Simulation summary

At the revTPSS level, the (010) orthorhombic In₃PSb₂ surface (Imm2, orthorhombic) (t_film = 6.7 Å) shows a calculated lowest direct bandgap of 0.742 eV.
At the GGA-PBE level, a neutral S vacancy in Zn2SSe (P-4m2) (32-atom cell) shows a mean outward relaxation of the nearest neighbours around the defect of -0.045 Å and a maximum atomic displacement in the host lattice of 0.647 Å.
According to PET-OMat-S+D3(BJ) (machine-learned potential), S substituting for N (site 4 of 8) in Ge3Si3N8 (Cc) (1 in 16) has a substitutional energy of 3.0 eV.
At the HSE03 level, the (101̄0) face of rhombohedral thallium bismuth telluride (TlBiTe₂) (R3̄m, rhombohedral) (t_film = 5.3 Å) shows an IP of 4.9 eV.
At the GGA-PBEsol level, the (110) chalcopyrite magnesium silicon nitride surface (I4̄2d, tetragonal) (t_film = 9.8 Å) shows a γ_surf of 2.2 J/m².
At the GGA-PBE level, SrCeO3 (P3m1) shows an atomic volume of 16 Å³ per atom.
At the GGA-PBE level, the (100) face of orthorhombic hafnia (HfO₂) (Pca2₁, orthorhombic) (t_film = 5.2 Å) shows an electron affinity of 3.2 eV. Measurements on HfO2 (phase not stated) find an electron affinity of 2.7 eV.
At the GGA-PBE level, a Pb_In center in corundum-type indium(III) sulfide (site fraction 1/12) shows an a-axis length of 6.690 Å, a length of lattice vector c of 17.98 Å, an average distance from the dopant site to its 6 nearest neighbors of 2.819 Å and a ΔV_atom/V_atom of 1.877 %.
According to GGA-PBEsol, the (112̄0) hexagonal HfMoN₂ surface (P6̄m2, hexagonal) (t_film = 7.3 Å) has a mean NN distance of 2.099 Å, a film thickness t from the outermost nuclear positions of 6.006 Å and a shortest nearest-neighbor distance of 1.997 Å.
According to LDA, a neutral Nb vacancy in Nb2CN (R-3m) (28-atom cell) has a density of states within about 0.4 eV of the Fermi energy of 0.336 states/eV per atom.
At the GGA-PBEsol level, a (010) film of CoFe (film thickness ~12 Å, {110}-oriented with respect to the parent cubic axes) shows a magnetic moment per atom of 2.2 μB/atom.
According to HSE, the (101̄0) trigonal Sc₂InGaO₆ surface (P3̄m1, trigonal) (t_film = 8.7 Å) has a calculated VBM–CBM gap of 3.4 eV.